Calculated properties

r2SCAN+rVV10//rev-vdW-DF2 gives AlI₃ adsorption on Al-terminated θ-phase CuAl₂(001) bearing 2.2 preadsorbed acetylacetonate ligands per nm² (1.83 nm² cell, acac: acetylacetonate) (remark: the same calculation in rev-vdW-DF2 missed its lab check on clean surfaces; the layer rearranges into a higher form than its reference, and a lower one may exist; an adsorbed state may be short-lived; the layer has a lower arrangement that the search missed; the clean surface's cell may differ in width) an adsorption energy penalty vs. the clean surface (positive = weaker binding) of 0.75 eV.

r2SCAN+rVV10//rev-vdW-DF2 gives Mo(CH2CHCH2)Cp(CO)2 adsorbed on Mo(110) precovered with 4.6 O per nm² (1.75 nm² cell) (remark: the same calculation in rev-vdW-DF2 missed its lab check on clean surfaces; it may split as it lands) an adsorption energy penalty vs. the clean surface (positive = weaker binding) of 0.34 eV.

RPBE//rev-vdW-DF2 gives (CH3)3CNH2 adsorbed on Rh(111) precovered with 2.5 Me-amd per nm² (1.57 nm² cell, Me-amd: N,N'-dimethylacetamidinate) (remark: the same calculation in rev-vdW-DF2 missed its lab check on clean surfaces; the clean surface's cell may differ in width) an adsorption energy penalty vs. the clean surface (positive = weaker binding) of 1.37 eV.

r2SCAN+rVV10//rev-vdW-DF2 gives MoO2Br adsorbed on Si-terminated Mo3Si(110) precovered with 11.8 O per nm² (1.35 nm² cell) (remark: the same calculation in rev-vdW-DF2 missed its lab check on clean surfaces; the surface itself rearranges; the layer rearranges into a higher form than its reference, and a lower one may exist; the layer has a lower arrangement that the search missed; the clean surface was searched harder than the layer) an adsorption energy penalty vs. the clean surface (positive = weaker binding) of 0.12 eV.

r2SCAN+rVV10//rev-vdW-DF2 gives SiHCl₃* on Si-terminated NbSi₂(101̄2) precovered by N(CH₃)₂* at 3.9 nm⁻² (1.53 nm² of surface per periodic cell) (remark: the same calculation in rev-vdW-DF2 missed its lab check on clean surfaces; an adsorbed state may be short-lived) an adsorption energy penalty vs. the clean surface (positive = weaker binding) of -0.02 eV.

r2SCAN+rVV10//rev-vdW-DF2 gives AlH(CH3) adsorbed on Al-terminated RuAl(100) precovered with 2.5 Me-amd per nm² (1.61 nm² cell, Me-amd: N,N'-dimethylacetamidinate) (remark: the same calculation in rev-vdW-DF2 missed its lab check on clean surfaces; the clean surface's cell may differ in width) an adsorption energy penalty vs. the clean surface (positive = weaker binding) of -0.24 eV.

r2SCAN+rVV10//rev-vdW-DF2 gives SiH3SiHSiH3 adsorbed on Ni/Si-terminated NiSi(111) precovered with 1.9 (EtCp) per nm² (1.54 nm² cell) (remark: the same calculation in rev-vdW-DF2 missed its lab check on clean surfaces; the clean surface's cell may differ in width) an adsorption energy penalty vs. the clean surface (positive = weaker binding) of 0.03 eV.

r2SCAN+rVV10//rev-vdW-DF2 gives Co(acac)3 adsorbed on Co/Si-terminated CoSi(100) precovered with 5.1 Cl per nm² (1.56 nm² cell, acac: acetylacetonate) (remark: the same calculation in rev-vdW-DF2 missed its lab check on clean surfaces; the slab's lower magnetic state isn't used; it binds differently on the clean surface) an adsorption energy penalty vs. the clean surface (positive = weaker binding) of 1.81 eV.

rev-vdW-DF2 predicts that the HBr adsorbate on the Al₃Sc(111) slab with mixed Al–Sc termination and a pre-existing Br adlayer of 8.6 atoms/nm² (1.16 nm² of surface per periodic cell) (remark: this method missed its lab check on clean surfaces; an adsorbed state may be short-lived; it binds differently on the clean surface) has an adsorption energy penalty vs. the clean surface (positive = weaker binding) of 0.20 eV.

r2SCAN+rVV10//rev-vdW-DF2 predicts that CH₃OH(ads) on CH₂CHCHCH₂-precovered Ru(0001) with a CH₂CHCHCH₂ areal density of 2.0 × 10^14 cm⁻² (1.02 nm² of surface per periodic cell) (remark: the same calculation in rev-vdW-DF2 missed its lab check on clean surfaces; it binds differently on the clean surface) has an adsorption energy penalty vs. the clean surface (positive = weaker binding) of 0.22 eV.

rev-vdW-DF2 predicts that Ni(CH2CHCH2)Cp adsorbed on Al/Ni-terminated NiAl(110) precovered with 22.4 Ni per nm² (0.94 nm² of surface per periodic cell) (remark: this method missed its lab check on clean surfaces; it binds differently on the clean surface) has an adsorption energy penalty vs. the clean surface (positive = weaker binding) of -2.55 eV.

optB88-vdW//rev-vdW-DF2 gives Al(CH3)3 adsorbed on Al-terminated γ-TiAl(110) precovered with 3.7 CH3CH(CH3)O per nm² (1.37 nm² cell) (remark: the same calculation in rev-vdW-DF2 missed its lab check on clean surfaces; an adsorbed state may be short-lived; it may split as it lands; the search may have missed a lower arrangement of the layer; it binds differently on the clean surface) an adsorption energy penalty vs. the clean surface (positive = weaker binding) of 0.42 eV.

rev-vdW-DF2 predicts that the SiH₃CH₃ adsorbate on a tetragonal WSi₂(112) slab with Si termination and a pre-existing O adlayer of 12.9 atoms nm⁻² (1.24 nm² of surface per periodic cell) (remark: this method missed its lab check on clean surfaces; the surface itself rearranges; may include a further rebuilding of the surface; it binds differently on the clean surface) has an adsorption energy penalty vs. the clean surface (positive = weaker binding) of -0.27 eV.

optB88-vdW//rev-vdW-DF2 gives Ti(N(CH3)2)3Cp adsorbed on Si-terminated C54-TiSi2(111) precovered with 7.7 CH3 per nm² (1.82 nm² of surface per periodic cell) (remark: the same calculation in rev-vdW-DF2 missed its lab check on clean surfaces; it binds differently on the clean surface) an adsorption energy penalty vs. the clean surface (positive = weaker binding) of 0.48 eV.

optB88-vdW//rev-vdW-DF2 gives TaF₅ on the Si-terminated (101̄2) surface of TaSi₂ precovered with 6.5 I/nm² (1.53 nm² of surface per periodic cell) (remark: the same calculation in rev-vdW-DF2 missed its lab check on clean surfaces; the surface itself rearranges; an adsorbed state may be short-lived; the search may have missed a lower arrangement of the layer; it binds differently on the clean surface) an adsorption energy penalty vs. the clean surface (positive = weaker binding) of 0.25 eV.